The (101) surface plane of ordered Rb2S0.5Se0.5 (space group #123) (9.0 Å film) was studied in DFT (PBEsol), where its electron affinity χ equals 1.22 eV. Within PET-OMat-S (machine-learned potential), VRh (space group P2/m) is found to have a Voigt–Reuss–Hill shear modulus of 90.04 GPa, a modulus of elasticity (Hill average) of 237.5 GPa, a ν (Hill average) of 0.319, an aggregate compressional wave velocity VP of 6.023 km s⁻¹, a polycrystalline shear wave velocity of 3.106 km s⁻¹ and a Debye temperature (elastic) of 432.9 K. Within DFT (PBEsol), Ti3NbC2N2 (space group #160) is found to have a bulk modulus K of 292 GPa. Neutral Mo_{N} (next to 2 Hf and 3 Mo) in HfMoN2 (space group #187) (32-atom cell, from the pure elements) was studied in DFT (PBEsol), where its formation enthalpy equals 5.82 eV. Within DFT (r2SCAN), As_{Si} in Rh4NiSi2 (space group #166) (1 in 8) is found to have a D(E) averaged from about 0.4 eV below to about 0.4 eV above EF of 0.707 states/eV per atom. Within hybrid DFT (HSE06), SrAs2O6 (space group P63/mcm) is found to have a computed energy gap of 5.69 eV. The (11-20) surface of Ta3TiC2Sn2 (space group P3m1) (4.8 Å film) was studied in hybrid DFT (HSE06) (remark: doubtful: it includes the strain energy of another functional's geometry), where its specific surface energy equals 2.12 J m-2. Within EAM (force field), TaAlCo2Cu2 (space group #44) is found to have an atomic volume of 13.3 Å³ per atom. The (100) surface plane of UMn4P2 (space group #136) (10.4 Å film) was studied in hybrid DFT (HSE06) (remark: doubtful), where its D(E) averaged from about 0.2 eV below to about 0.2 eV above EF equals 0.527 states/eV per atom. Within HSEsol, neutral V_{Ca} in a sheet of Ca2PbBr6 (27-atom cell) is found to have an electron affinity χ of 6.52 eV. Within hybrid DFT (HSE06), Ga_{Cu} in L12 Au3Cu (12.5% Ga) is found to have a D(E) averaged from about 0.4 eV below to about 0.4 eV above EF of 0.252 states/eV per atom. Neutral Zn_{Fe} in ScFeZn4 (space group #216) (24-atom cell, from the pure elements) was studied in DFT (PBEsol), where its formation enthalpy equals -0.08 eV.